{"compound": "interstitial B at the Si-terminated CoSi2(111)/N-terminated WC-type TaN(0001) coincidence interface", "system": "Γ = 1/0.86 atoms/nm², 7:12 interface supercell, twisted by 10.9°, TaN lattice strained -2.2% and -2.2%", "method": "r²SCAN", "remark": "not checked against measurements; an idealized interface, with no sites tried inside the TaN; it's nearly two separate defects in one place; a lower structure may exist; the clean interface may be only metastable; on the faces it's nearly two separate defects; the conductor would break within itself first; the fracture surfaces are metastable", "free-surface segregation energy from its most stable form, which pushes one Co off its site into an interstice, in bulk CoSi2 (negative if bound) (solute on the TaN fracture surface) [eV]": -2.88}